ScHfFe4 in F-43m by r²SCAN -> d_NN(Fe–Fe) 2.48 angstrom, nearest-neighbour bond length d(Hf–Fe) 2.92 angstrom, nearest-neighbour bond length d(Sc–Fe) 2.92 angstrom
ordered Zr0.75Ti0.25Se2 in R-3m by r2SCAN+rVV10 -> nearest-neighbour bond length d(Ti–Se) 2.59 angstrom, nearest-neighbour bond length d(Zr–Se) 2.68 angstrom
MgHf2Au6 in C2/m by r²SCAN -> nearest-neighbour bond length d(Mg–Au) 2.82 angstrom, nearest-neighbour bond length d(Hf–Au) 2.85 angstrom
C6H8Br2HgN2 in P-1 by r2SCAN+rVV10 -> nearest-neighbour bond length d(H–C) 1.09 angstrom, nearest-neighbour bond length d(N–C) 1.33 angstrom, nearest-neighbour bond length d(N–Hg) 2.51 angstrom, nearest-neighbour bond length d(Hg–Br) 2.53 angstrom
SnSbSe4 in C2/m by r2SCAN+rVV10 -> nearest-neighbour bond length d(Sn–Se) 2.72 angstrom, nearest-neighbour bond length d(Sb–Se) 2.77 angstrom
LuOI in P4/nmm by r2SCAN+rVV10 -> nearest-neighbour bond length d(Lu–O) 2.20 angstrom, nearest-neighbour bond length d(Lu–I) 3.30 angstrom
RbCeTeS in R3m by r2SCAN+rVV10 -> nearest-neighbour bond length d(Ce–S) 2.91 angstrom, nearest-neighbour bond length d(Ce–Te) 3.19 angstrom, nearest-neighbour bond length d(Rb–S) 3.43 angstrom
Au7In2Ge2 in C2/m by r²SCAN -> nearest-neighbour bond length d(Au–Ge) 2.56 angstrom, nearest-neighbour bond length d(Au–In) 2.78 angstrom, d_NN(Au–Au) 2.81 angstrom
C12H11N5O2S in P-1 by r2SCAN+rVV10 -> nearest-neighbour bond length d(C–S) 1.64 angstrom
Mg2FeIrAs2 in P-1 by r²SCAN -> nearest-neighbour bond length d(Fe–As) 2.46 angstrom, nearest-neighbour bond length d(Ir–As) 2.52 angstrom, nearest-neighbour bond length d(Mg–As) 2.66 angstrom, nearest-neighbour bond length d(Mg–Ir) 2.68 angstrom
Zr4SnC2As in P-6m2 by r²SCAN -> nearest-neighbour bond length d(Zr–C) 2.33 angstrom, nearest-neighbour bond length d(Zr–As) 2.75 angstrom, nearest-neighbour bond length d(Zr–Sn) 3.11 angstrom
BaCoZn2Ga in P4/mmm by r²SCAN -> nearest-neighbour bond length d(Co–Ga) 2.30 angstrom, nearest-neighbour bond length d(Co–Zn) 2.39 angstrom, nearest-neighbour bond length d(Ba–Zn) 3.32 angstrom
C14H9MnO7 in P-1 by r2SCAN+rVV10 -> nearest-neighbour bond length d(H–C) 1.08 angstrom, nearest-neighbour bond length d(C–O) 1.14 angstrom, d_NN(C–C) 1.38 angstrom, nearest-neighbour bond length d(Mn–C) 1.78 angstrom
V6IrAl in Amm2 by r²SCAN -> d_NN(V–V) 2.54 angstrom, nearest-neighbour bond length d(V–Al) 2.57 angstrom, nearest-neighbour bond length d(V–Ir) 2.58 angstrom
Cs2BeCrSe4 in Fddd by r2SCAN+rVV10 -> nearest-neighbour bond length d(Be–Se) 2.26 angstrom, nearest-neighbour bond length d(Cr–Se) 2.31 angstrom, nearest-neighbour bond length d(Cs–Se) 3.66 angstrom
Tl2CuSbS4 in I-4 by r2SCAN+rVV10 -> nearest-neighbour bond length d(Cu–S) 2.28 angstrom, nearest-neighbour bond length d(Sb–S) 2.39 angstrom, nearest-neighbour bond length d(Tl–S) 3.13 angstrom
C8H10Mn3N8O10 in P21/c by r2SCAN+rVV10 -> nearest-neighbour bond length d(O–H) 0.98 angstrom, nearest-neighbour bond length d(N–H) 1.02 angstrom, nearest-neighbour bond length d(C–O) 1.25 angstrom, d_NN(N–N) 1.32 angstrom, nearest-neighbour bond length d(C–N) 1.35 angstrom, nearest-neighbour bond length d(Mn–O) 2.10 angstrom
Li2PbSnSeS3 in Cm by r²SCAN -> nearest-neighbour bond length d(Sn–S) 2.40 angstrom, nearest-neighbour bond length d(Li–S) 2.44 angstrom, nearest-neighbour bond length d(Sn–Se) 2.52 angstrom, nearest-neighbour bond length d(Pb–S) 2.84 angstrom
NaO2 in Pbca by r²SCAN -> d_NN(O–O) 1.34 angstrom, nearest-neighbour bond length d(Na–O) 2.37 angstrom
YGaSi in I41md by r²SCAN -> nearest-neighbour bond length d(Ga–Si) 2.34 angstrom, nearest-neighbour bond length d(Y–Ga) 3.11 angstrom
InAsO4 in I41/amd by r²SCAN -> nearest-neighbour bond length d(As–O) 1.69 angstrom, nearest-neighbour bond length d(In–O) 2.20 angstrom
Ho5Tl3 in P63/mcm by r²SCAN -> nearest-neighbour bond length d(Ho–Tl) 3.12 angstrom
TaVO4 in Cmmm by r2SCAN+U -> nearest-neighbour bond length d(Ta–O) 1.96 angstrom, nearest-neighbour bond length d(V–O) 2.01 angstrom
BiMgTaO5 in Pbca by r²SCAN -> nearest-neighbour bond length d(Ta–O) 1.89 angstrom, nearest-neighbour bond length d(Mg–O) 2.03 angstrom, nearest-neighbour bond length d(Bi–O) 2.14 angstrom
AgMg5S6 in C2/m by r²SCAN -> nearest-neighbour bond length d(Mg–S) 2.52 angstrom, nearest-neighbour bond length d(Ag–S) 2.59 angstrom
Rb2LiDyCl6 in P21/c by r2SCAN+rVV10 -> nearest-neighbour bond length d(Li–Cl) 2.54 angstrom, nearest-neighbour bond length d(Dy–Cl) 2.61 angstrom, nearest-neighbour bond length d(Rb–Cl) 3.34 angstrom
Ti3Ge in I4/mmm by r²SCAN -> nearest-neighbour bond length d(Ti–Ge) 2.74 angstrom, d_NN(Ti–Ti) 2.74 angstrom
RbPaTe2 in R-3m by r2SCAN+rVV10 -> nearest-neighbour bond length d(Pa–Te) 3.15 angstrom, nearest-neighbour bond length d(Rb–Te) 3.59 angstrom
Na2LiInP2 in Ibam by r²SCAN -> nearest-neighbour bond length d(In–P) 2.61 angstrom, nearest-neighbour bond length d(Li–P) 2.64 angstrom, nearest-neighbour bond length d(Na–P) 2.91 angstrom
Zr4Ta2In3N3 in C2/c by r²SCAN -> nearest-neighbour bond length d(Ta–N) 2.18 angstrom, nearest-neighbour bond length d(Zr–N) 2.26 angstrom, d_NN(In–In) 3.06 angstrom
Y4GePS2 in P2/m by r²SCAN -> nearest-neighbour bond length d(Y–Ge) 2.81 angstrom, nearest-neighbour bond length d(Y–P) 2.81 angstrom, nearest-neighbour bond length d(Y–S) 2.85 angstrom
TlSrPuBr6 in P-31c by r2SCAN+rVV10 -> nearest-neighbour bond length d(Pu–Br) 2.88 angstrom, nearest-neighbour bond length d(Sr–Br) 3.04 angstrom, nearest-neighbour bond length d(Tl–Br) 3.28 angstrom